{"compound": "m-zirconium dioxide", "system": "pair made of a substitutional La impurity at the Zr site and an O vacancy defect (La_Zr–Vac_O), charge +2, spin 1/2, on the O site with 3 Zr at a mean 2.09 Å, about C1 symmetry, nucleus: Zr with 7 O at 2.04 to 2.62 Å, 2.62 Å from the atom with the most spin", "method": "HSE06", "quadrupole interaction constant eQV_zz/h for zirconium-91 [MHz]": -54.4, "electric field gradient asymmetry parameter": 0.64, "Voronoi spin population of the atom [electrons]": -0.004, "d-orbital spin population in the atom's PAW sphere [electrons]": -0.002}
{"compound": "monoclinic gallium(III) oxide", "system": "pair made of a substitutional Ca impurity at the Ga site and an O vacancy defect (Ca_Ga–Vac_O), charge +1, on the Ga site with 4 O at 1.84 to 1.87 Å, the O site with 3 Ga at 1.84 to 1.94 Å and the Ga site with 6 O at 1.94 to 2.07 Å, atom: Ca with 5 O at 2.15 to 2.40 Å, part of the defect", "method": "r2SCAN ΔSCF", "remark": "such values missed their lab check, which had only other elements", "Ca 2p core-level shift with respect to Ca_Ga in the -1 charge state [eV]": 1.80, "Ca 2p initial-state CLS vs. Ca_Ga (q = -1) [eV]": 1.87, "final-state component of the Ca 2p CLS (vs. Ca_Ga with q = -1) [eV]": -0.07}
{"compound": "AlHCp adsorbed on Al/Cu-terminated η2-CuAl(001) (axes b < c < a)", "method": "r2SCAN+rVV10//rev-vdW-DF2", "remark": "the same calculation in rev-vdW-DF2 missed its lab check", "E_form (ref. Al(s), CH₄(g), H₂(g)) [eV]": 5.64}
{"compound": "Zn diffusion along the fcc-Cu (001) Σ5 twist grain boundary", "method": "PBEsol", "remark": "the same calculation in r2SCAN missed its lab check", "Em of the Zn–vacancy complex on Cu sites, ∥ [310] [eV]": 0.35, "Em of the Zn–vacancy complex on Cu sites, ∥ [1̄30] [eV]": 0.34, "energy barrier for Zn interstitial or interstitialcy migration along [310] [eV]": 0.34, "energy barrier for Zn interstitial or interstitialcy migration along [1̄30] [eV]": 0.34}
{"compound": "rutile germania", "system": "oxygen divacancy (Vac_O–Vac_O), charge +1, spin 1/2, about C2h symmetry, nucleus: O with 3 Ge at 1.85 to 1.95 Å, 3.42 Å from the atom with the most spin, mean of 4 alike", "method": "HSE06", "¹⁷O A_iso [MHz]": -2.05, "A_dip(¹⁷O) (A∥ = A_iso + 2A_dip) [MHz]": -0.39, "¹⁷O quadrupolar coupling constant CQ [MHz]": 7.45, "electric field gradient asymmetry parameter": 0.26, "Voronoi spin population of the atom [electrons]": 0.002, "atomic p spin population ρp (PAW sphere) [electrons]": 0.001}
{"compound": "RuO4 adsorbed on Ru/Si-terminated CsCl-type RuSi(110) precovered with 4.1 N(CH3)2 per nm²", "system": "0.97 nm² cell", "method": "rev-vdW-DF2", "remark": "the surface itself rearranges; the layer rearranges into a higher form than its reference, and a lower one may exist; an adsorbed state may be short-lived", "sum of net atomic Bader charges over the adsorbate [e]": -3.93, "ΔΦ (after minus before adsorption) [eV]": 0.75, "top harmonic vibrational frequency of the adsorbed species [cm-1]": 664}
{"compound": "a shorted capacitor of polar (Pca21) Hf0.5Zr0.5O2 (001) on Ti-ended TiN(111) and under RuAl(110)", "system": "8 cation planes thick, ordered alloy, rock-salt TiN and CsCl-type RuAl strained to fit the film, abrupt single-domain model, polarization counted from cubic fluorite, polarized toward the top interface, at the interface that the polarization points toward", "method": "r2SCAN+rVV10", "remark": "not checked against measurements; the film reconstructed here", "areal density of Zr(film)–Ru(electrode) contacts [per nm²]": 7.6, "minimum d(Zr–Ru) across the interface (film Zr, electrode Ru) [angstrom]": 2.48, "mean separation of film Zr and electrode Ru atoms in contact across the interface [angstrom]": 3.05, "areal density of Hf(film)–Ru(electrode) contacts [per nm²]": 6.3, "minimum d(Hf–Ru) across the interface (film Hf, electrode Ru) [angstrom]": 2.59, "mean separation of film Hf and electrode Ru atoms in contact across the interface [angstrom]": 2.97}
{"compound": "gaseous SiF(NH3)", "system": "name: amminefluorosilicon", "method": "binary-encounter-Bethe (BEB) theory on G0W0 levels//ωB97X-D3(BJ)", "remark": "not checked against measurements", "Maxwellian electron-impact ionization rate coefficient at Te = 2 eV [m³/s]": 1.4e-15, "Maxwellian electron-impact ionization rate coefficient at Te = 3 eV [m³/s]": 5.6e-15, "Maxwellian electron-impact ionization rate coefficient at Te = 5 eV [m³/s]": 2.1e-14, "Maxwellian electron-impact ionization rate coefficient at Te = 10 eV [m³/s]": 7.6e-14}
{"compound": "Si", "space_group": "Fd-3m", "system": "S on Si's site at the 90° Shockley partial, Burgers vector 1/6⟨112⟩, line along ⟨110⟩, glide plane (111), core structure: glide set, with the double-period reconstruction, one defect per 15.4 Å of line", "method": "HSE06 on r2SCAN geometries", "remark": "the same calculation in r2SCAN missed its lab check", "defect–dislocation binding energy at EF = EV + 0.09 eV, positive for attraction [eV]": 0.44, "defect–dislocation binding energy at EF = EV + 0.97 eV, positive for attraction [eV]": 1.64}
{"compound": "solid Mn(C11H25NPTe)2 (C11H25NPTe has SMILES CC(C)[N-]P(=[Te])(C(C)(C)C)C(C)(C)C)", "system": "P21/c molecular crystal with 4 formula units in the primitive unit cell", "method": "PBE0-D4//rev-vdW-DF2", "remark": "the same calculation in rev-vdW-DF2 missed its lab check on differences between like compounds; the crystal's bond lengths may be wrong, to judge by measurements", "electronic sublimation energy (no vibrational corrections) [kJ/mol]": 132.9, "molar enthalpy of sublimation at T = 298 K, taken as the electronic sublimation energy minus 2RT [kJ/mol]": 127.9, "D4 London dispersion contribution to the sublimation energy (no vibrations) [kJ/mol]": 153.2}
{"compound": "low quartz (silica)", "system": "pair made of a substitutional Mg impurity at the Si site and a substitutional P impurity at the Si site (Mg_Si–P_Si), minimum-energy configuration at every charge state", "method": "HSEsol", "remark": "its two charges lie on unlike sites or axes; not checked against measurements", "(0/-1) thermodynamic transition level above the valence band edge [eV]": 2.14, "pressure coefficient of the (0/-1) charge transition level with respect to the valence band edge [meV/GPa]": 16, "pressure coefficient of the (0/-1) transition level relative to the conduction band, as depth below the CBM [meV/GPa]": 88}
{"compound": "rutile tin dioxide", "space_group": "P4₂/mnm", "system": "substitutional Zn impurity at the Sn site (Zn_Sn), spin magnetic moments of 3 and 2 μB in charge states +1 and 0, respectively", "method": "r2SCAN", "remark": "the same atoms are lower as another defect; one charge would lose its carrier to a band; such energies were too low in their lab check", "vertical emission energy for radiative electron capture at charge state +1 [eV]": 1.63, "vertical photoionisation energy for hole release from charge state +1 [eV]": 0.14}